Simulation summary

HgTaO₃ (#92) was studied in r2SCAN, where its density equals 9.58 g/cm³, its energy above competing phases equals -19 meV/atom and its cohesive energy equals 5.67 eV/atom.
Within r2SCAN+rVV10, the (301) surface of Pt4Zn3Ga (Pmmm) is found to have a surface energy of 1.62 J/m².
Ta3Nb3O10F8 (Cm) was studied in r2SCAN, where its density equals 5.07 g/cm³, its energy above competing phases equals 21 meV/atom, its cohesive energy equals 6.47 eV/atom and its states at Fermi level equals 0.29 per eV per atom.
CaPr₃Te₄ (#221) was studied in r2SCAN+rVV10, where its least plasma energy over polarisations equals 4.93 eV, its ratio of the second-greatest to the greatest of the three principal plasma energies equals 1, its share of sunlight that a flat surface absorbs equals 51 %, its plasmonic quality −ε1/ε2 at 800 nm equals 1.81, its reflectance at 800 nm equals 67 % and its contrast of the reflectance between polarisations at 800 nm equals 0 points.
Within derived from HSE06, and from the Bethe-Salpeter equation (on r2SCAN's bands, from G0W0's gap), with any spin-orbit correction, Rb₇Na₃Er₄(IO₃)F₂₁ (#160) is found to have a photon energy of the first bright exciton, with its try's spin-orbit shift of 5.86 eV.
Fe₃Cu₃Zn₂ (#123) was studied in r2SCAN, where its largest atomic moment equals 3.01 μB, its magnetisation equals 1.01 T, its size of the spin polarisation at Fermi level equals 38 % and its lead of parallel spins over the best other order equals 5 meV per magnetic atom.
Within r2SCAN, the ZnBeSe₂ (100) surface (#115) is found to have a surface energy of 0.47 J/m².
Within r2SCAN's bands fitted to HSE06's (with spin-orbit coupling), LiTiPtIn (#216) (temperature: 600, bands: hse06, carriers: holes, doping: 19) is found to have a band gap of the bands used, in HSE06 with spin-orbit coupling of 1.38 eV.
CsInWO₄BrCl (#2) was studied in r2SCAN, where its lattice thermal conductivity along a at 300 K by the Boltzmann equation in r2SCAN equals 0.59 W/(m K), its lattice thermal conductivity along b at 300 K by the Boltzmann equation in r2SCAN equals 0.60 W/(m K), its lattice thermal conductivity along c at 300 K by the Boltzmann equation in r2SCAN equals 0.38 W/(m K), its free path beyond which half of the heat is carried at 300 K by the Boltzmann equation in r2SCAN equals 2.8 nm, its mean lattice thermal conductivity with one isotope of each element at 300 K by the Boltzmann equation in r2SCAN equals 0.52 W/(m K) and its share of the heat-carrying phonons' scattering that is by four-phonon collisions at 300 K by the Boltzmann equation in r2SCAN equals 24.5 %.
Experimentally, WSi2 (hexagonal, P6222) has a band gap of 0.4 eV (film, resistivity vs temperature). WSi₂ (#194) was studied in HSE06+D3, where its calculated band gap equals 0.00 eV.
Hg₃Au₂Te₄ (#121) was studied in r2SCAN+rVV10, where its volume equals 33.7 Å³ per atom.
Within r2SCAN+U, Ni₅SiO₈ (#216) is found to have a net moment of 0.29 μB per atom.